DFT results

CH₃OH* → CH₃O* + H* on Rh(111) precovered with 3.0 CH₂CHCH₂/nm², slab area 1.01 × 10⁻¹⁴ cm² per cell
functional: harmonic transition-state theory on optB88-vdW//rev-vdW-DF2
remark: the same calculation in rev-vdW-DF2 missed its lab check on clean surfaces' barriers
log10(k_f/s⁻¹) at 200 °C: 5.9
log10(k_f/s⁻¹) at 300 °C: 6.9
log10(k_f/s⁻¹) at 400 °C: 7.5
log10(k_rev/s⁻¹) at 300 °C, per site at unit coverages: 7.0

polar orthorhombic (Pca21) Hf0.5Zr0.5O2 with Sc on 6.25% of the cation sites and compensating vacancies on 1.56% of the O sites, stress-free, one quasi-random Hf15Zr15Sc2O63 cell
functional: DFT-PBEsol
remark: not checked against measurements
tr(ε_∞)/3: 5.28

a Ge dangling bond (backed by three Ge) near the interface of GeO2 on Ge(111), 1.0 Å into the Ge from interface 1
functional: DFT-HSE06
remark: one site in one model
net spin moment, q = +1: 0.00 μ_B
shortest bond length of the Ge atom, to Ge, charge state +1: 2.4 Å
partial charge of the germanium atom from intrinsic atomic orbitals, charge state +1: 0.28 e

RuSi in Pm3̄m, no. 221, Ti_{Si}
functional: DFT-r2SCAN
remark: not checked against measurements
defect formation energy relative to the lowest-energy Ti site at the Ru-rich limit where a native defect becomes spontaneous: 0.00 eV
defect formation energy relative to the lowest-energy Ti site at the Si-rich limit where a native defect becomes spontaneous: 0.09 eV
E_f − E_f,min for Ti sites at mid-range chemical potentials: 0.00 eV

Pd interstitial in a-WN, inserted into the largest voids, then relaxed, average over sites
functional: PBEsol on r2SCAN geometries
remark: the same calculation in r2SCAN missed its lab check; a learned potential made the glass; the glass settled further at some sites; other atoms move most in some hops; single hops understate the barrier to diffusion
lowest barrier for a single hop: 1.48 eV
dissolution energy at the saddle point of the lowest-barrier hop, relative to bulk Pd: 2.02 eV

cleavage of the IrBr₂–Cl bond in gas-phase IrClBr₂
functional: B2GP-PLYP-D3(BJ)//ωB97X-D3(BJ)
remark: not checked against measurements
bond cleavage energy at 0 K: 2.62 eV

α-cristobalite SiO₂(101) with 4.9 Q³ silanols/nm², surface O atom (bonded to H and Si, and to In of the adsorbate; donating an H bond to O; 0.1 Å below the adsorbate-free surface's top heavy atom) beside the adsorbed product of the step O-H* + InMe3 → O-InMe2* + CH4, adsorbed at a surface density of 0.61 × 10¹⁴ per cm²
functional: r2SCAN+rVV10
remark: the product may have lower forms
d_O-H: 0.97 Å
d_O-Si: 1.66 Å
oxygen–indium bond distance to the adsorbate: 2.41 Å
H-bond distance between its own H and the accepting O atom: 2.20 Å

P-4m2 Si₃Ge doped with 1.5×10²¹ cm⁻³ N (12.5% of the Ge sites), ordered alloy, periodic array of neutral dopants, at the undoped r2SCAN lattice, site symmetry m, no spin-orbit coupling
functional: LAK on r2SCAN geometries
remark: not checked against measurements; another form is close in energy, and other methods may prefer it
net magnetic moment per dopant: 1 μ_B
magnetic moment of the nitrogen atom: 0.06 μ_B
mag. moment on the atoms bonded to N: 0.26 μ_B

LuAuAl in P6̄2m, no. 189, at the r2SCAN equilibrium geometry
functional: LAK + Boltzmann transport with a constant mean free path
remark: not checked against measurements
orbital magnetoresistance with the field perpendicular to the current (three-axis average, field × mean free path = 100 T nm): 2.1 %
orbital magnetoresistance with the field perpendicular to the current (three-axis average, field × mean free path = 1000 T nm): 41 %
longitudinal orbital magnetoresistance Δρ/ρ at Bℓ = 100 T nm, averaged over three axes: 0.86 %
longitudinal orbital magnetoresistance Δρ/ρ at Bℓ = 1000 T nm, averaged over three axes: 14 %

polar orthorhombic HfO₂ (space group 29) with a cation-site Ce fraction of 6.25%, biaxially strained (-2%) (001) film, single Hf₃₀Ce₂O₆₄ SQS, coherent polarization reversal by exchange of the polar and nonpolar spacer layers
functional: DFT-PBEsol
remark: not checked against measurements
polarization switching barrier: 65.7 meV per formula unit
energy difference between the reversed and initial states at fixed dopant positions: 0.0 meV per formula unit
spontaneous polarization P_s (half the switched charge along c): 57.3 μC/cm2

free-standing (110) slab of monoclinic (P21/c) HfO₂ with 8 cation layers, 3 HCl adsorbed on each surface per 38 Å² cell
functional: r2SCAN+rVV10
remark: not checked against measurements; some molecules are loosely bound and turn easily; sensitive to the arrangement of H
mean Bader charge of the cations in cation layer 1 from the higher-vacuum-level face: 2.61 e
mean Bader charge of the cations in cation layer 2 from the higher-vacuum-level face: 2.64 e
mean Bader charge of the cations in cation layer 3 from the higher-vacuum-level face: 2.66 e
mean Bader charge of the cations in cation layer 4 from the higher-vacuum-level face: 2.66 e
mean Bader charge of the cations in cation layer 5 from the higher-vacuum-level face: 2.65 e
mean Bader charge of the cations in cation layer 6 from the higher-vacuum-level face: 2.66 e

one N atom replacing one O atom in amorphous In-Ga-Zn oxide (In:Ga:Zn atomic ratio 2:1:2), O site with Ga–O = 1.82 Å and In–O = 2.17, 2.27, 2.31 Å before defect formation
functional: HISS
remark: a learned potential made the glass; not checked against measurements, and a related check on crystals missed; one site in one model
ΔE_rxn of O vacancy filling (½N₂ reference, charge 0 → -1, E_F = E_C, negative when favored): -0.97 eV
ΔE_rxn of O vacancy filling (½N₂ reference, charge +2 → -1, E_F = E_C, negative when favored): -1.56 eV

ferroelectric orthorhombic phase of ZrO₂ with 12.5% Ge on cation sites, the dopants filling neighbouring cation layers perpendicular to [100] one after another, variable-cell relaxation to zero stress, Zr₂₈Ge₄O₆₄ supercell
functional: r2SCAN+rVV10
remark: not checked against measurements
tr(ε_∞)/3: 4.98

T-phase (P42/nmc) ZrO₂ (110) film with 6 layers of metal ions and vacuum on both sides, orientation given for a 3.6 × 3.6 × 5.2 Å bulk cell, 1 × 2 nitrogen atoms replacing 1 × 3 oxygen atoms per 26 Å² cell on each face
functional: r2SCAN+rVV10
remark: not checked against measurements; it may have no barrier to the lower form; only metastable
in-plane cation–anion polar displacement magnitude δ_∥ at the film center: 0.014 Å
unsigned cation–anion polar displacement along the film normal at mid-thickness: 0.017 Å

gaseous TiF2(NMe2), name: (dimethylamido)difluorotitanium
functional: r2SCAN-D4//ωB97X-D3(BJ)
remark: not checked against measurements
VIE: 7.41 eV
adiabatic ionization energy: 7.27 eV
EA (vertical): 0.23 eV

yttrium- and hydrogen-doped tetragonal Hf₀.₅Zr₀.₅O₂ (space group P42/nmc) with Y on 3.12% of the cation sites and H on 1.56% of the anion sites, relaxed lattice parameters and positions (zero stress), one Zr₁₆Hf₁₅YO₆₃H SQS, no configurational averaging
functional: DFT-PBEsol
remark: not checked against measurements
min(a_pc, b_pc, c_pc): 5.063 Å
middle pseudocubic lattice parameter: 5.065 Å
longest edge of the pseudocubic cell: 5.173 Å

In-substituted wurtzite AlN (8.33% cation-site substitution), (0001) growth plane, +1% biaxial strain, disorder represented by a single quasi-random Al₄₄In₄N₄₈ supercell
functional: r2SCAN+rVV10
remark: not checked against measurements
static dielectric constant perpendicular to c at fixed strain: 8.26
clamped static relative permittivity along the c axis: 9.66

In-Ga-Zn oxide (amorphous, 3:2:1 metal atomic ratio), O atom (bonded to 2 Ga and 1 Zn; 2.88 Å from the defect) at an O vacancy holding one H (charge -1; as H on metal; the missing O was bonded to 3 In and 1 Ga; nearest metals Ga at 2.0 Å, In at 2.3 Å, In at 2.3 Å, In at 2.8 Å and Zn at 3.5 Å)
functional: DFT-r2SCAN
remark: not checked against measurements; a learned potential made the glass; it may ionize in a larger cell; metals trap two of the electrons, and in HSE06 such forms are almost never as stable as charge +1; includes a lasting rearrangement of the glass; without the cell's charged background, about 0.2 eV higher per unit of positive charge; with the core hole its sign may differ
initial-state contribution to the O 1s binding energy shift from the average over O atoms in the defect-free film: -0.35 eV
O 1s BE shift (initial state only, same atom, defective minus pristine): 0.03 eV

monoclinic (P21/c) Hf0.5Zr0.5O2 with N on 9.38% of the anion sites and compensating vacancies on 4.69% of the O sites, stress-free, one quasi-random Hf16Zr16O55N6 cell
functional: DFT-PBEsol
remark: not checked against measurements
min(a_pc, b_pc, c_pc): 5.154 Å
middle pseudocubic lattice parameter: 5.166 Å
longest edge of the pseudocubic cell: 5.291 Å

4H-SiC in P63mc, N on C's site next to a vacancy of Si, 4H polytype, charge -1, Cs symmetry
functional: DFT-r2SCAN
average distance between the defect N atom and 3 neighboring Si atoms: 1.767 Å
total magnetic moment (spin contribution): 2 μ_B

MoF₆ adsorbed on tetragonal MoSi₂(110) with mixed Mo/Si termination
functional: detailed balance with unit sticking on r2SCAN+rVV10//rev-vdW-DF2
remark: the same calculation in rev-vdW-DF2 missed its lab check on binding energies
common logarithm of the desorption rate coefficient k_des in s⁻¹ at 200 °C: -11.3
common logarithm of the desorption rate coefficient k_des in s⁻¹ at 300 °C: -6.7
common logarithm of the desorption rate coefficient k_des in s⁻¹ at 400 °C: -3.5

gas-phase ion-pair dissociation e⁻ + LaBr₂ → LaBr⁺ + Br⁻ + e⁻
functional: CCSD(T)//ωB97X-D3(BJ)
remark: not checked against measurements
thermochemical threshold E_th(0 K): 6.96 eV

gas-phase dissociative ionization e⁻ + Hf(tBu)Cl3 → Hf(tBu)Cl2⁺ (rearranged) + Cl + 2 e⁻
functional: ωB97M-V//ωB97X-D3(BJ)
remark: not checked against measurements
thermochemical threshold E_th(0 K): 11.92 eV

amorphous indium gallium zinc oxide (In:Ga:Zn = 4:2:3 in atomic ratio) with interstitial hydrogen, charge +1 (hydroxyl), O–Zn bond lengths 2.03 and 2.05 Å, O–In 2.26 Å, H to next O 2.06 Å
functional: DFT-r2SCAN
remark: a learned potential made the glass; this method's wavenumbers just missed their lab check
ν_O-H (harmonic): 3478 cm⁻¹
r(O–H): 0.979 Å
Bader net charge on hydrogen: 0.59 e